compound & symmetry & theory & remark & result \\
\hline
K₂V₂O₅ & Cc & r2SCAN+U & - & heat of formation -2.3 eV/atom \\
NiCo₃FeSe₅ & C2 & r2SCAN & the magnetic order is undecided & magnetic moment per atom 0.0 μ_B/atom \\
V2NF & P21/c & r2SCAN & - & mean atomic volume 10 Å³ per atom \\
Li₅Zr₄N₇ & R3m & r2SCAN & - & heat of formation -1.4 eV/atom \\